Within r²SCAN, In2RuZr6 (P-62m, hexagonal) is found to have an imaginary part of the dielectric constant due to interband transitions at 0.5 eV of 82, an imaginary part of the dielectric constant due to interband transitions at 0.75 eV of 43, an imaginary part of the dielectric constant due to interband transitions at 1 eV of 32, an imaginary part of the dielectric constant due to interband transitions at 1.25 eV of 26, an imaginary part of the dielectric constant due to interband transitions at 1.5 eV of 21 and an imaginary part of the dielectric constant due to interband transitions at 2 eV of 18.
Within r²SCAN, Mn2CrGa (P4/mmm) is found to have an imaginary part of the dielectric constant due to interband transitions at 0.5 eV of 36, an imaginary part of the dielectric constant due to interband transitions at 0.75 eV of 44, an imaginary part of the dielectric constant due to interband transitions at 1 eV of 27, an imaginary part of the dielectric constant due to interband transitions at 1.25 eV of 24, an imaginary part of the dielectric constant due to interband transitions at 1.5 eV of 20 and an imaginary part of the dielectric constant due to interband transitions at 2 eV of 15.
Within r2SCAN+rVV10, Sn4S5 (I4/m, tetragonal) is found to have an imaginary part of the dielectric constant due to interband transitions at 0.5 eV of 28, an imaginary part of the dielectric constant due to interband transitions at 0.75 eV of 16, an imaginary part of the dielectric constant due to interband transitions at 1 eV of 10, an imaginary part of the dielectric constant due to interband transitions at 1.25 eV of 4.8, an imaginary part of the dielectric constant due to interband transitions at 1.5 eV of 3.6 and an imaginary part of the dielectric constant due to interband transitions at 2 eV of 4.9.
Ga12IrCa2 (P4/mmm, tetragonal) was studied in r²SCAN, where its imaginary part of the dielectric constant due to interband transitions at 3 eV equals 18 and its imaginary part of the dielectric constant due to interband transitions at 5 eV equals 6.3.